DFT results

Within r2SCAN+rVV10, the etch step (*O)3Si(OH) + HCOOH(g) → (*O)2Si(OCHO)(OH) + *OH (HCOOH breaking the Si-O back bond) on amorphous SiO2 slab terminated with OH at an areal density of 4.1 nm⁻² (scission of the 1.62 Å bond at the Si with starting Si-O bonds of 1.59, 1.62, 1.64 and 1.65 Å, in-plane cell area 1.45 nm²) (remark: one patch of a glass that a learned potential made; one site of one small amorphous model; the saddle may be that of another motion; the surface is metastable, as it has a lower form; charges from the smooth valence density) is found to have a QTAIM charge of the reacting Si atom in the transition state of 3.23 e and a QTAIM charge of the reacting H atom in the transition state of 0.67 e.